Simulation summary

| Compound | Case | Theory | Remark | Result |
|---|---|---|---|---|
| nitrogen on the oxygen site near the interface of a-SiO2 on a-InGaZnO4 | a-InGaZnO4 side of interface 1, d = 6.5 Å | TASK | one site in one model; the glass itself may hold the carrier; includes a wider rearrangement of the stack; a lower state of another sort isn't counted; an unsure charge correction; the same calculation in HSE06 missed its lab check | E_t − E_v (+5/+4), a-InGaZnO4 0.99 eV |
| N on O's site near the interface of amorphous Al2O3 on amorphous InGaZnO4 | 2.7 Å into the amorphous InGaZnO4 from interface 2, at a site bonded to 1 Ga + 2 In + 1 Zn | HISS | one site in one model; the glass itself may hold the carrier; the defect moves or rebonds away from this site; includes a wider rearrangement of the stack; not converged with the cell's size; an unsure charge correction; the same calculation in HSE06 missed its lab check | E_t − E_v (+4/-1), a-InGaZnO4 2.65 eV |